Calculated properties

compound & system & functional & remark & result \\
\hline
amorphous 4:1:1 indium-gallium-zinc oxide & O atom (neighbours Ga at 1.85 Å (which has 4 O), In at 2.16 Å (6 O), In at 2.16 Å (5 O); 2.09 Å from the defect) at an O vacancy (charge +2; the missing O was bonded to 2 In and 1 Ga; nearest metals In at 2.1 Å, In at 2.2 Å, Ga at 2.2 Å, In at 3.2 Å and In at 3.9 Å) & HSE06 ΔSCF on r2SCAN geometries & not checked against measurements; a learned potential made the glass; without the cell's charged background, about 0.2 eV higher per unit of positive charge & O 1s core-level binding energy shift relative to the O average in the defect-free film 0.59 eV \\
Si4O5N2 on Si(001) & O atom (bonded to 3 Si at 1.76 to 1.79 Å; 2.5 Å from the defect's centre; 2.3 Å into the Si from the interface) at interstitial H (charge +1; 0.9 Å into the Si from the interface) in a stack & HSE06 ΔSCF & atoms' shifts narrowly missed their lab check; one small model of the interface & O 1s BE shift vs. the same atom without the defect 2.17 eV \\
amorphous Al2O3 on amorphous InGaZn4O7 & O atom (bonded to 2 Zn at 1.92 to 2.04 Å and 1 In at 2.04 Å; 6.6 Å into the amorphous InGaZn4O7 from the interface) in a stack & r2SCAN ΔSCF on HSE06 geometries & atoms' shifts narrowly missed their lab check; one small model of the interface & oxygen 1s binding energy minus its average over the interior of the amorphous InGaZn$_4$O$_7$ layer -0.34 eV \\
hydroxylated monoclinic ZrO2(-111), with 4.5 bridging OH per nm² & O atom (in C6H18N3O3Zr; bonded to H and O; accepting an H bond from O, donating an H bond to O) of the adsorbed product of the step O-Zr(NMe2)3* + O3 → O-Zr(NMe2)2(NMeCH2-OOOH)* (earlier: Zr(NMe2)4 binds at O-H and loses NMe2 as HNMe2), coverage 0.75 per nm² & r2SCAN ΔSCF on r2SCAN+rVV10 geometries & not checked against measurements; the product may have lower forms; less sure, as electrons probably drifted into a level that the hole pulls down & O 1s BE shift (reference: O attached to O in O$_3$ vapor) -3.06 eV; final-state contribution ΔE$_{final}$ to the O 1s BE shift from O bonded to a neighboring O in gaseous O$_3$ -2.26 eV \\
amorphous 1:1:4 indium-gallium-zinc oxide & hydroxyl's O at an O vacancy holding two H (charge +2) & LAK ΔSCF on r2SCAN geometries & a learned potential made the glass; without the cell's charged background, about 0.2 eV higher per unit of positive charge & site-averaged O 1s CLS (4 sites, site BE minus mean O BE in the defect-free film) 1.57 eV; O 1s core-level binding energy shift relative to the O average in the defect-free film (minimum over 4 sites) 0.99 eV; ΔBE(O 1s) relative to the O mean in the defect-free film (max of 4 sites) 1.88 eV \\
α-Al$_2$O$_3$ & interstitial platinum atom ($\mathrm{Pt_{i}}$), charge 0, atom: O with 2 Al at 1.74 to 1.84 Å and 1 Pt at 1.91 Å, 1.9 Å from the defect & r2SCAN ΔSCF & such values missed their lab check & E$_B$(O 1s) − E$_B$(O 1s, perfect crystal) -0.79 eV; O 1s initial-state CLS vs. defect-free bulk -0.29 eV; final-state contribution to the O 1s core-level shift relative to the perfect crystal -0.50 eV \\
amorphous-phase Ga$_2$O$_3$ & O atom (of a hydroxyl; neighbours Ga at 1.83 Å (which has 4 O), Ga at 1.93 Å (5 O); H at 1.019 Å; 1.02 Å from the defect) at interstitial H (charge -1; as a hydroxyl; nearest metals Ga at 2.2 Å, Ga at 2.7 Å, Ga at 3.0 Å, Ga at 3.2 Å and Ga at 3.3 Å) & r2SCAN ΔSCF & a learned potential made the glass; metals trap two of the electrons, and in HSE06 such forms are almost never as stable as charge +1; includes a lasting rearrangement of the glass; without the cell's charged background, about 0.2 eV higher per unit of positive charge & O 1s core-level binding energy shift relative to the O average in the defect-free film 0.78 eV \\
amorphous-phase InGaZnO$_4$ & O atom (of a hydroxyl; neighbours Zn at 2.00 Å (which has 4 O), Zn at 2.15 Å (4 O), In at 2.18 Å (6 O); H at 0.979 Å; 0.98 Å from the defect) at interstitial H (charge +1; as a hydroxyl; nearest metals Zn at 2.5 Å, Zn at 2.5 Å, In at 2.6 Å, Zn at 2.7 Å and Ga at 3.1 Å) & LAK ΔSCF on r2SCAN geometries & a learned potential made the glass; includes a lasting rearrangement of the glass; without the cell's charged background, about 0.2 eV higher per unit of positive charge & O 1s core-level binding energy shift relative to the O average in the defect-free film 1.79 eV \\
non-crystalline In-Zn oxide of metal composition In:Zn = 5:1 & O atom (neighbours Zn at 2.07 Å (which has 5 O), In at 2.10 Å (4 O), In at 2.21 Å (5 O), In at 2.22 Å (5 O); 3.75 Å from the defect) at interstitial H (charge -1; as H on metal; nearest metals In at 1.9 Å, In at 1.9 Å, Zn at 2.8 Å, Zn at 2.9 Å and In at 3.1 Å) & LAK ΔSCF on r2SCAN geometries & not checked against measurements; a learned potential made the glass; usually not the lowest form at this charge; includes a lasting rearrangement of the glass; without the cell's charged background, about 0.2 eV higher per unit of positive charge & O 1s core-level binding energy shift relative to the O average in the defect-free film -0.26 eV \\
HfO$_2$-on-SiO$_2$ dielectric stack on the (001) surface of silicon & O atom (bonded to 2 Si at 1.65 to 1.66 Å with an angle of 137°; 2.4 Å from the defect's centre; 0.1 Å into the Si from the Si/SiO2 interface at the channel's upper face) at a Si dangling bond (backed by two Si and one O) with added Br (charge 0; 0.2 Å into the Si from the Si/SiO2 interface at the channel's upper face) in a stack & r2SCAN ΔSCF on HSE06 geometries & atoms' shifts narrowly missed their lab check; one small model of the interface; includes this model's interface dipole & O 1s core-level shift (CLS) referenced to the mean binding energy within the a-SiO$_2$ on the channel's upper side in the absence of the defect -0.83 eV \\
amorphous Al2O3 on amorphous InGaZnO4 & O atom (bonded to 1 Si at 1.63 Å, 1 Al at 2.03 Å and 1 Ga at 2.03 Å; bonded to the added Si; 0.9 Å into the amorphous InGaZnO4 from the interface) at Si on Ga's site with added H (charge +2; 2.2 Å into the amorphous InGaZnO4 from the interface) in a stack & PBEsol ΔSCF on HSE06 geometries & atoms' shifts narrowly missed their lab check; one small model of the interface; includes a wider rearrangement of the stack & O 1s BE shift vs. the same atom without the defect 1.56 eV; O 1s initial-state shift referenced to the same atom without the defect 1.20 eV; contribution of final-state screening to the oxygen 1s XPS shift compared with the same atom without the defect 0.36 eV \\
Al$_2$O$_3$ on SiO$_2$ (both amorphous) & O atom (bonded to 2 Al at 1.74 to 1.75 Å with an angle of 107°; 3.7 Å from the defect's centre; 5.4 Å into the amorphous Al2O3 from the interface) at interstitial H (charge -1; 5.4 Å into the amorphous Al2O3 from the interface) in a stack & PBEsol ΔSCF on HSE06 geometries & atoms' shifts narrowly missed their lab check; one small model of the interface; includes a wider rearrangement of the stack; atoms move off their sites & O 1s BE shift vs. the same atom without the defect -0.23 eV; O 1s initial-state shift referenced to the same atom without the defect -0.23 eV; contribution of final-state screening to the oxygen 1s XPS shift compared with the same atom without the defect 0.00 eV \\